Calculated properties

reaction cyclo[C(CCH)CHCHCHCHCH]* → cyclo[C(CCH)CCHCHCHCH]* + H* on Mo(110) precovered with 10.7 O per nm², lateral cell area: 1.12 nm² by rev-vdW-DF2 (remark: this method missed its lab check on clean surfaces' barriers; the layer has a lower arrangement that the search missed; the layer rearranges into a higher form than its reference, and a lower one may exist) -> ΔEa,app (covered − clean), with gas-phase reference states 2.28 eV
the gas-phase dissociative ionization e⁻ + CH2NHMe → CH2=NH⁺ + CH3 + 2 e⁻, parent molecule: methylaminomethyl radical by CCSD(T)//ωB97X-D3(BJ) (remark: not checked against measurements) -> thermochemical onset at 0 K 10.67 eV
molecular O2 at an interstitial site in a-In-Zn-O (In:Zn atomic ratio 1:3), averaged over void-adjacent sites by DD-PBE0 (remark: a learned potential made the glass; not checked against measurements, and a related check on crystals missed) -> effective electron correlation energy (U) 0.46 eV
amorphous SiO2 with a surface F coverage of 4.1 nm⁻², etch step (*O)2SiF2 + HF(g) + HF(g) → (*O)SiF3 + *OH + HF(g) (HF breaking the Si-O back bond, with a second HF as the proton's relay), at the silicon atom that originally has 1.56 and 1.58 Å Si-F bonds and 1.60 and 1.61 Å Si-O bonds, losing the 1.61 Å bond, 1.45 nm² per cell by HSE06-D3(BJ)//r2SCAN+rVV10 (remark: one edge is a state of the slab's back; one patch of a glass that a learned potential made; one site of one small amorphous model; the surface is metastable, as it has a lower form) -> vacuum-aligned lowest unoccupied level of the product slab, free of gaseous products -2.08 eV
cubic W (tungsten) in Im-3m, P_i diffusion, at the highest-energy saddle point for 3D diffusion, P coordinated by 6 W by r2SCAN -> lower P vibrational frequency ħω normal to the jump path in a rigid host lattice 62 meV, energy ħω of the higher of the two P modes transverse to the diffusion path (frozen lattice) 74 meV
gadolinium aluminate perovskite by LDA -> εs (at 0 K) 16.7
N2O on a clean germanium (100) surface, p(2×2) reconstruction with asymmetric (buckled) dimers, molecularly adsorbed at 0.78 per nm² by rev-vdW-DF2//r2SCAN+rVV10 (remark: the same calculation in r2SCAN+rVV10 missed its lab check; at best metastable, as a reacted form is lower in r2SCAN+rVV10) -> ΔE_ads (negative means binding) -0.22 eV
β-Si3N4(0001) with 6.0 Si-H/nm² and 6.0 NH/nm², reaction Si-H* + BuSH → Si-SBu* + H2 (BuSH = butanethiol), at a gas pressure of 10 Pa, in a 1.50 nm² simulation cell by transition-state theory on optB88-vdW//r2SCAN+rVV10 (remark: r2SCAN+rVV10 missed its lab check on sticking probabilities) -> log10(net TOF / s⁻¹) at 150 °C, without competing reactions -17.9, log10(net TOF / s⁻¹) at 250 °C, without competing reactions -14.7, log10(net TOF / s⁻¹) at 350 °C, without competing reactions -12.4, log10(net TOF / s⁻¹) at 450 °C, without competing reactions -10.8
loss of one Cl atom from adsorbed SiCl2 to the Ru(0001) surface, leaving SiCl* and Cl* by harmonic transition-state theory on RPBE//rev-vdW-DF2 -> decadic logarithm of the forward rate coefficient in s⁻¹ at 200 °C 11.4, decadic logarithm of the forward rate coefficient in s⁻¹ at 300 °C 11.7, decadic logarithm of the forward rate coefficient in s⁻¹ at 400 °C 11.8, base-10 logarithm of the per-site reverse rate constant in s⁻¹ at 300 °C and unit coverages 5.6, log10 of the reaction probability per gas-surface collision at 300 °C 0.0
a-InGaO (In:Ga = 1:5), O atom (bonded to 3 Ga; to 1 In and 2 Ga without the defect; 2.70 Å from the defect) at interstitial H (charge -1; as a hydroxyl; nearest metals Ga at 2.4 Å, Ga at 2.7 Å, In at 2.7 Å, Ga at 2.9 Å and Ga at 3.6 Å) by r2SCAN (remark: such values missed their lab check; a learned potential made the glass; metals trap two of the electrons, and in HSE06 such forms are almost never as stable as charge +1; includes a lasting rearrangement of the glass) -> nuclear quadrupole coupling constant C_Q of ¹⁷O 5.04 MHz, asymmetry parameter of the nuclear quadrupole interaction 0.09
initially bare monoclinic HfO2(-111), after replacing 1.5 O per nm² by S, 1.31 nm² cell by r2SCAN+rVV10 -> vacuum level shift relative to the unmodified surface, referenced to the electrostatic potential deep in the slab 0.48 eV
Y/Mo co-substituted Pca2₁ ZrO2 (Y on 12.5% of cation sites, Mo on 6.25% of cation sites), unstressed, a single quasi-random Zr26Y4Mo2O64 supercell, uniform P reversal in which polar and spacer layers trade places by LDA (remark: not checked against measurements) -> energy barrier to polarisation reversal, ΔEb 17.6 meV per formula unit, energy difference between the reversed and initial states at fixed dopant positions 5.8 meV per formula unit, ferroelectric polarization Ps along c, half of the total reversal 2P_s 52.2 μC/cm2
(001)-oriented polar orthorhombic Hf0.5Zr0.5O2 (space group Pca2_1) between short-circuited (110)-oriented niobium electrodes, 8 cation planes thick, ordered alloy, bcc Nb strained to fit the film, abrupt single-domain model, polarization counted from cubic fluorite, planes counted from the interface that the polarization points away from by r2SCAN+rVV10 (remark: not checked against measurements) -> avg. cation Bader charge, cation plane no. 1 2.35 e, avg. cation Bader charge, cation plane no. 2 2.67 e, avg. cation Bader charge, cation plane no. 3 2.67 e, avg. cation Bader charge, cation plane no. 4 2.67 e, avg. cation Bader charge, cation plane no. 5 2.67 e, avg. cation Bader charge, cation plane no. 6 2.67 e
bulk GaAs (F-43m) in which Ge substitutes for 6.25% of the As (N_Ge = 1.4×10²¹ cm⁻³), neutral dopants in a periodic supercell, undoped r2SCAN lattice parameters, without SOC by LAK on r2SCAN geometries (remark: not checked against measurements) -> Fermi level depth below the valence band maximum (undoped host, rigid-band approximation, same hole concentration) 0.342 eV, DOS(EF) of the pristine host under equivalent rigid-band hole doping 6.5e+21 per eV per cm³
β-Ga2O3 (C2/m) with Zr on 1.67% of the Ga sites (6.3×10²⁰ cm⁻³), periodic array of neutral dopants, site beside 6 O, at the undoped r2SCAN lattice, no spin-orbit coupling by LAK on r2SCAN geometries (remark: not checked against measurements) -> rigid-band EF − E_CBM of the pure host at equal electron concentration 0.820 eV, DOS at the Fermi level in the rigid-band approximation (undoped host, same electron density) 1.4e+21 per eV per cm³
clean (100) facet of the cubic polymorph of TaN (distorted structure), C atom (bonded to 3 H and Si; one of 4 alike) of intact adsorbed SiMe3(NHSiMe3), coverage 0.65 × 10¹⁴ cm⁻² by RPBE ΔSCF on r2SCAN+rVV10 geometries (remark: its lab check passed, but had no case like this; the thin slab distorts; the surface is metastable, as it has a lower form; the slab is probably too thin, so it may be 0.4 eV off; at best metastable, as a reacted form is lower; the hole is probably overscreened in this small cell) -> C 1s core-level binding energy (CLBE, Fermi-level reference, aligned to one measured peak) 285.81 eV
isolated neutral As–Lu atom pair, lowest state identified, negative values mean the lutetium end is negative by scalar-relativistic r2SCAN -> dipole moment at a separation of 1.4 Å -0.26 D, dipole moment at a separation of 1.5 Å -0.03 D, dipole moment at a separation of 1.6 Å 0.95 D, dipole moment at a separation of 1.8 Å 2.87 D, dipole moment at a separation of 2 Å 4.64 D, dipole moment at a separation of 2.2 Å 5.80 D
RhCl3 adsorbed on RhSi(011) (MnP type, b < a < c setting) with Si termination by detailed balance with unit sticking on rev-vdW-DF2 (remark: this method missed its lab check on binding energies; some starts fell apart, so it may be short-lived) -> common logarithm of the desorption rate coefficient k_des in s⁻¹ at 200 °C -32.0, common logarithm of the desorption rate coefficient k_des in s⁻¹ at 300 °C -23.3, common logarithm of the desorption rate coefficient k_des in s⁻¹ at 400 °C -17.2
bare (100)-oriented silicon surface with asymmetric dimers in a primitive (2×2) pattern, surface Si atom (bonded to 3 Si, and to Si of the adsorbate; 0.3 Å below the adsorbate-free surface's top heavy atom) beside reacted SiH3(NiPr2) (split into C6H16NSi (on Si) and H (on Si)), coverage 0.85 × 10¹⁴ cm⁻² by r2SCAN ΔSCF on r2SCAN+rVV10 geometries (remark: its lab check passed, but had no case like this; other products may be lower) -> Si 2p3/2 XPS binding energy referred to the vacuum level of the surface before adsorption and calibrated to a single measured peak 104.46 eV, Si 2p3/2 core-level shift with respect to the substrate line 0.22 eV, initial-state contribution to the substrate-referenced silicon 2p3/2 binding-energy shift 0.15 eV, Si 2p3/2 final-state shift vs. the substrate line 0.07 eV
decomposition of surface-bound Ir(CO) to Ir* and CO* on Al/Ir-terminated IrAl (110) by rev-vdW-DF2 (remark: this method missed its lab check) -> activation energy from the adsorbed reactant 0.66 eV
vacancy-compensated Sc-doped Pca2₁ HfO2, Sc on 18.8% of cation sites and vacancies on 4.69% of O sites, fully relaxed Hf26Sc6O61 supercell, one special quasi-random structure by r2SCAN+rVV10 (remark: the polar phase is strongly distorted; a more distorted form of the stress-free polar phase is lower) -> orientationally averaged static dielectric constant, clamped cell 26.0, static dielectric tensor component ε11 at fixed strain, with 1 along the long axis a 20.0, constant-strain static dielectric constant, b-axis component 23.4, κ along the polar axis c (static, fixed strain) 34.5
the reaction CH3CH(CH3)NH* → CH3CH(CH3)N* + H* on Ni/Si-terminated NiSi(111) by rev-vdW-DF2 -> TS N···H distance (bond cleavage) 1.48 Å, magnitude of the TS imaginary frequency with the slab atoms held fixed 1411 cm⁻¹, Bader charge on the adsorbate in the transition state (net) -1.27 e, ZPE difference between transition state and initial state -0.18 eV
underdense amorphous InGaZnO4 of density 5.24 g/cm³, O atom (neighbours Zn at 2.08 Å (which has 4 O), In at 2.16 Å (5 O), In at 2.17 Å (3 O), In at 2.28 Å (6 O); 3.81 Å from the defect) at an O vacancy holding one H (charge -1; as H on metal; the missing O was bonded to 2 In, 1 Ga and 1 Zn; nearest metals Zn at 1.8 Å, Ga at 1.9 Å, In at 2.0 Å, In at 2.6 Å and In at 3.8 Å) by HSE06 on r2SCAN geometries (remark: such values missed their lab check; a learned potential made the glass; it may ionize in a larger cell; metals trap two of the electrons, and in HSE06 such forms are almost never as stable as charge +1) -> nuclear quadrupole coupling constant C_Q of ¹⁷O -2.69 MHz, asymmetry parameter of the nuclear quadrupole interaction 0.88
aqueous equilibrium [Cu(H2O)6]²⁺ + C2H4O7P2⁴⁻ ⇌ [Cu(C2H5O7P2)(OH)(H2O)2]²⁻ + 3 H2O, ligand, in any protonation state: 1-hydroxyethane-1,1-diphosphonate by PBE0-D3(BJ)/SMD//B3LYP-D4 with 12 explicit outer waters (remark: the same calculation in ωB97M-V/SMD missed its lab check; the method's mean absolute error on like measurements is 2.2 log units) -> log K for binding at 25 °C 17.3